First-principles data

| formula | symmetry | case | functional | remark | electron affinity (EA) [eV] |
|---|---|---|---|---|---|
| zinc metastannate | Pnc2 | (010) facet, 15.6 Å thick film | HISS | - | 3.95 |
| O6ScTaZr | P42nm | (100) facet, 9.6 Å thick film | HSE06 | - | 3.56 |
| tin sesquiselenide | R-3c | (0001) facet, 13.0 Å thick film | HSEsol | doubtful: this k-mesh is coarse for a metal | 4.63 |
| diindium pentatelluride(II) | - | 2D form, 1L | vdW-DF-cx | - | 4.08 |